First-principles data

## a proton bound to O at the 180° domain wall on (100) in tetragonal BaTiO3, with a and b clamped to SrTiO3, charge +1, defect at (0, 0.5, 0.5) of the non-polar parent's cell, one defect per 65 Å² of wall, wall moving held flat
LDA on r²SCAN+rVV10 geometries results
remark: not checked against measurements; uncorrected for its images' field, which can attract the wall; may not be converged with the cell's length
E$_a$ for the wall step through the defect, easier direction: 0.347 eV
activation energy for the domain wall to step through the defect (harder direction): 0.363 eV
overall energy barrier for the domain wall to pass the defect, easier direction: 0.366 eV
largest overall uphill energy for the domain wall to get past the defect, harder of the two directions: 0.371 eV